DFT results

Crystal	Symmetry	System	Theory	Remark	Result
ordered Hf0.2Zr0.8S0.6Se1.4	P3m1, no. 156	+3% uniaxial strain along [11-20], other dimensions held	r²SCAN+D3(BJ)	without LO-TO splitting	highest phonon wavenumber at q = 0 (without LO–TO splitting) 313 cm⁻¹
PdSe	P42/mmc	-	PBEsol+DMFT	-	largest long-lived d-shell local moment in the paramagnetic state 0.015 Bohr magnetons; maximum instantaneous local moment of a d shell 0.819 Bohr magnetons; quasiparticle mass enhancement factor m*/mb 1.037
Ni2AgGa2	P-3m1	-	r²SCAN-L	-	volume 14.8 Å^3/atom
BaBiAsB2O7	R3, no. 146	-	r²SCAN+D3(BJ)-ATM	-	effective mass of electrons 0.72 mₑ
AgBS2	C2/m	on the lattice of AgBSe2	HSE	-	computed electronic band gap 0.00 eV
MnAl2	P4/mmm	-	HSE03	doubtful	volume 17.9 Å^3/atom
CsKSbF6	P3m1, no. 156	on the lattice of CsKBiF6	GGA-PBEsol	without LO-TO splitting	highest phonon wavenumber at q = 0 (without LO–TO splitting) 481 cm⁻¹
Sn6SiO8	F-43m, no. 216	+3.38% shear strain between [110] and [001]	r²SCAN+D3(BJ)-ATM	-	computed lowest direct bandgap 2.217 eV